Calculated properties

- HfVAl2 (space group P4/mmm): DFT (r2SCAN) first-neighbor distance r(Al–Al) 2.85 Å, shortest Hf–V distance 2.85 Å
- K2TlNpSe4 (space group P2/m): r2SCAN+rVV10 volume per atom 30 Å3/atom
- ordered ScTe0.5Se0.5 (space group P-6m2): DFT (r2SCAN) N(E_F) including spin-orbit coupling 0.59 per eV per atom
- beta-strontium imide: DFT (r2SCAN) m_e* 0.65 m0
- CaYO(BO3) (space group Pnma): DFT (r2SCAN) energy separation between the two highest valence bands 0.00 eV
- Nb2Ga3Ge (space group C2/m): DFT (r2SCAN) volume per atom 17 Å3/atom
- BaAu2Si (space group I-42d): DFT (r2SCAN) avg. Bader charge (Ba) 1.44 e, avg. Bader charge (Au) -0.98 e, avg. Bader charge (Si) 0.51 e
- BaCa2LaIr (space group P4/mmm): DFT (r2SCAN) unscreened Drude plasma frequency ħω_p 2.75 eV, lowest-energy plasmon 9.63 eV, solar absorptance at zero transmittance 48 %, visible light transmittance of a 10 nm film 32 %, width of the photon-energy range with hyperbolic dispersion 0.00 eV, absorptive part ε_2 of the interband dielectric function averaged from 800 to 2500 nm 23
- Rb2PtClF3 (space group Amm2): DFT (r2SCAN) electric field gradient (EFG) V_zz at rubidium nuclei 3.03 ×10²¹ V/m², asymmetry parameter η of the Rb EFG tensor 0.29, size of the Rb NMR quadrupolar coupling C_Q 9.78 MHz, highest NQR transition frequency for Rb 4.96 MHz, electric field gradient (EFG) V_zz at chlorine nuclei 21.2 ×10²¹ V/m², asymmetry parameter η of the Cl EFG tensor 0.02
- Sc3Cu2Ag (space group P4/mmm): DFT (r2SCAN) electric field gradient (EFG) V_zz at copper nuclei 0.35 ×10²¹ V/m², asymmetry parameter η of the Cu EFG tensor 0.00, size of the Cu NMR quadrupolar coupling C_Q 1.85 MHz, highest NQR transition frequency for Cu 0.923 MHz, electric field gradient (EFG) V_zz at silver nuclei -2.04 ×10²¹ V/m², asymmetry parameter η of the Ag EFG tensor 0.00
- Ti2NbAl5 (space group I4/mmm): DFT (r2SCAN) L* value 78, a* value 2, color parameter b* 3, C*_ab 4
- La2MgZn4In3 (space group P-4m2): DFT (r2SCAN) avg. Bader charge (La) 1.45 e, avg. Bader charge (Mg) 1.40 e, avg. Bader charge (Zn) -0.65 e, avg. Bader charge (In) -0.56 e
- Pt4Cu2In2B (space group I4/mmm): DFT (r2SCAN) volume per atom 15 Å3/atom
- Ir3Zn (space group I4/mmm): DFT (r2SCAN) Bader volume averaged over Ir sites 15.5 Å³, Bader volume averaged over Zn sites 9.3 Å³
- Sr6RhCu (space group P-31c): DFT (r2SCAN) Fermi-level density of states 0.70 per eV per atom
- C8H8Cl4N4Zn (space group Cmcm): r2SCAN+rVV10 shifted to the HSE06 gap n_a(589 nm) 1.92, n (E ∥ b, λ = 589 nm) 1.93, refractive index along the c axis at 589 nm 1.81